DFT results

When W on Hf's site next to Y on Hf's site in monoclinic HfO2 (space group P21/c) (charge 0, spin 1/2, about C1 symmetry, nucleus: O with 1 W at 1.93 Å and 2 Hf at 2.16 to 2.17 Å, 1.93 Å from the atom with the most spin) is calculated with DD-PBE0 on HSE06 geometries, the ¹⁷O Fermi contact term is 3.51 MHz, the axial component of the ¹⁷O hyperfine tensor, (A∥ − A_iso)/2 is -5.51 MHz and the spin density integrated over the atom's Voronoi cell is 0.029 electrons.

When molybdenum on the aluminum site in alpha-aluminium oxide (space group R-3c) (charge 0, spin 3/2, about C3 symmetry, nucleus: O with 3 Al at 1.84 to 2.02 Å and 1 Mo at 2.08 Å, 2.08 Å from the atom with the most spin, mean of 3 alike) is calculated with PBEsol on HSE06 geometries, the ¹⁷O Fermi contact term is -0.35 MHz, the axial component of the ¹⁷O hyperfine tensor, (A∥ − A_iso)/2 is 1.58 MHz, the nuclear quadrupole coupling constant of ¹⁷O is 2.28 MHz and the spin density integrated over the atom's Voronoi cell is 0.077 electrons.

We ran r2SCAN on HSE06 geometries on a vacancy of O in InGaZnO4 (space group P2/m) (Ga and Zn ordered in rows, charge +1, spin 1/2, on the O site with 3 In and 1 Zn at a mean 2.12 Å, about Cs symmetry, nucleus: O with 1 Zn at 2.03 Å and 3 In at 2.13 to 2.19 Å, 3.94 Å from the atom with the most spin) (remark: this charge is never the stable one; in a test radical the isotropic part was over 25% off the all-electron value) and found that its ¹⁷O Fermi contact term is -66.9 MHz and its axial component of the ¹⁷O hyperfine tensor, (A∥ − A_iso)/2 is -9.75 MHz.

When silicon on the lanthanum site adjacent to strontium on the lanthanum site in hexagonal lanthanum(III) oxide (space group P-3m1) (charge +1, spin 1/2, about C1 symmetry, nucleus: O with 5 La at 2.61 to 2.81 Å and 3 O at 2.80 to 2.98 Å, with the most spin) is calculated with DD-PBE0 on HSE06 geometries (remark: a lower, rearranged state exists), the ¹⁷O Fermi contact term is -42.2 MHz, the axial component of the ¹⁷O hyperfine tensor, (A∥ − A_iso)/2 is -125 MHz, the nuclear quadrupole coupling constant of ¹⁷O is -15.3 MHz and the spin density integrated over the atom's Voronoi cell is 0.866 electrons.

When manganese on the hafnium site in ordered Hf0.5Zr0.5O2 (space group Pc) (polar orthorhombic phase, Hf and Zr in alternate (001) planes, charge 0, spin 3/2, about C1 symmetry, nucleus: O with 1 Mn at 1.92 Å, 1 Hf at 2.23 Å and 1 Zr at 2.24 Å, 1.92 Å from the atom with the most spin) is calculated with HSE, the ¹⁷O Fermi contact term is 0.90 MHz, the axial component of the ¹⁷O hyperfine tensor, (A∥ − A_iso)/2 is 5.24 MHz, the nuclear quadrupole coupling constant of ¹⁷O is -5.51 MHz, the asymmetry parameter η is 0.52, the spin density integrated over the atom's Voronoi cell is -0.004 electrons and the PAW-sphere s spin population of the atom is -0.001 electrons.

When silicon on the zirconium site adjacent to a native oxygen interstitial in m-zirconium oxide (charge +1, spin 1/2, about C1 symmetry, nucleus: O with 1 O at 1.32 Å, 1 Si at 1.85 Å and 1 Zr at 2.71 Å, part of the defect and with the most spin) is calculated with DD-PBE0 on HSE06 geometries, the ¹⁷O Fermi contact term is -42.5 MHz, the axial component of the ¹⁷O hyperfine tensor, (A∥ − A_iso)/2 is -93.9 MHz and the spin density integrated over the atom's Voronoi cell is 0.514 electrons.

We ran r2SCAN on HSE06 geometries on fluorine on the oxygen site adjacent to fluorine on the oxygen site in alpha-quartz germanium oxide (space group P3121) (charge -1, spin 1/2, about C1 symmetry, nucleus: O with 2 Ge at 1.72 to 1.82 Å, 1.82 Å from the atom with the most spin, the lower in isotropic coupling's size of 2 such) (remark: this charge is never the stable one; in a test radical the isotropic part was over 25% off the all-electron value) and found that its ¹⁷O Fermi contact term is -84.8 MHz and its axial component of the ¹⁷O hyperfine tensor, (A∥ − A_iso)/2 is -8.66 MHz.

When N on O's site next to N on O's site in rutile SnO2 (space group P42/mnm) (charge 0, spin 1, about C2h symmetry, nucleus: O with 3 Sn at 2.04 to 2.08 Å, 2.66 Å from the atom with the most spin, mean of 2 alike) is calculated with HSE, the ¹⁷O Fermi contact term is 2.86 MHz, the axial component of the ¹⁷O hyperfine tensor, (A∥ − A_iso)/2 is -0.59 MHz, the nuclear quadrupole coupling constant of ¹⁷O is 6.26 MHz, the asymmetry parameter η is 0.07, the spin density integrated over the atom's Voronoi cell is 0.000 electrons and the PAW-sphere s spin population of the atom is -0.001 electrons.